monoclinic HfO₂ (#14), vacancy–hydrogen complex (V_O–Hᵢ), charge -2, at a 4-fold site of O, C1 symmetry, local vibrational mode: the highest of 3 by r2SCAN meta-GGA -> change in harmonic wavenumber upon deuteration at the defect's H site -433.1 cm^-1, harmonic frequency ratio r = ω(H)/ω(D) for deuterium substitution of the defect's hydrogen 1.404
beta-Si3N4 (P63/m), C on Si's site, charge +1, Cs symmetry, local vibrational mode: the 2nd highest of 2 by r2SCAN meta-GGA -> harmonic vibrational frequency shift on substituting ¹³C for the defect's ¹²C -27.2 cm^-1